First-principles data

We ran r2SCAN meta-GGA on Au₂GaIn(001) in P2₁/m (outermost layer Ga, subsurface Au and, on the other side, outermost layer In, subsurface Au) and found that its mean surface energy γ is 0.75 J/m2 and its half the trace of the mean surface stress tensor (tensile positive) is -0.3 N/m. We ran r2SCAN meta-GGA on Al₅Ba₅Sn(101̄1) in P6̄m2 (outermost layer Ba (out of BaAl), subsurface half a layer of Ba and Al₃Sn and, on the other side, outermost layer half a layer of Ba, subsurface Al (out of BaAl) and BaAl) and found that its mean surface energy γ is 0.66 J/m2 and its half the trace of the mean surface stress tensor (tensile positive) is 0.8 N/m. We ran r2SCAN meta-GGA on Co₇Y₂(101̄1) in R3̄m (outermost layer Co, subsurface Y and, on the other side, outermost layer Y, subsurface Co) and found that its mean surface energy γ is 1.71 J/m2 and its half the trace of the mean surface stress tensor (tensile positive) is 2.3 N/m. When NbO₄Ru(101) in I4₁md (outermost layer O, subsurface RuO₂ and, on the other side, outermost layer Ru, subsurface O) is calculated with r2SCAN meta-GGA, the mean surface energy γ is 1.68 J/m2 and the half the trace of the mean surface stress tensor (tensile positive) is 0.1 N/m. When D03 LaMg₃(111) (outermost layer La, subsurface Mg and, on the other side, outermost layer Mg, subsurface Mg and Mg) is calculated with r2SCAN meta-GGA, the mean surface energy γ is 1.00 J/m2 and the half the trace of the mean surface stress tensor (tensile positive) is 1.0 N/m. We ran r2SCAN meta-GGA on GaRu₂V(111) in Fm3̄m (outermost layer Ru, subsurface V and, on the other side, outermost layer Ga, subsurface Ru) and found that its mean surface energy γ is 3.25 J/m2 and its half the trace of the mean surface stress tensor (tensile positive) is 3.0 N/m. When the (011) surface of LiLa2IrO6 in P21/c (ending in half a plane of Li over O) is calculated with r2SCAN meta-GGA, the mean surface energy γ is 0.97 J/m2, the filled surface-state position with respect to the VB maximum is 0.19 eV and the half the trace of the mean surface stress tensor (tensile positive) is -0.3 N/m. When double perovskite O₆Sr₂TaY(001) (outermost layer 2 O, subsurface YTa and, on the other side, outermost layer O, subsurface 2 Sr) is calculated with r2SCAN meta-GGA, the mean surface energy γ is 1.20 J/m2, the filled surface-state position with respect to the VB maximum is 0.81 eV and the half the trace of the mean surface stress tensor (tensile positive) is 0.9 N/m.